{"formula": "thermal ALD of HfSi on Si-terminated HfSi(210) (axes b < c < a) from HfCpCl3, then SiHCl3, then H2", "case": "doses: 10 Pa for 2 s then 100 Pa for 10 s then 100 Pa for 10 s, with 5 s purges", "xc": "a mean-field microkinetic model on optB88-vdW//rev-vdW-DF2 (worse than guessing on published processes)", "remark": "this model missed its lab check; the model has no sink for the precursor's carbon, so any that stays limits growth; some by-products' volatility is assumed; no growth of HfSi, with solid HfC favoured; that may be false, as this functional puts deposition too far uphill", "net Hf growth per cycle (100 °C) [atoms/nm²]": 0.00, "net Si growth per cycle (100 °C) [atoms/nm²]": 0.00, "net Hf growth per cycle (200 °C) [atoms/nm²]": 0.00, "net Si growth per cycle (200 °C) [atoms/nm²]": 0.00, "net Hf growth per cycle (300 °C) [atoms/nm²]": 0.00, "net Si growth per cycle (300 °C) [atoms/nm²]": 0.00}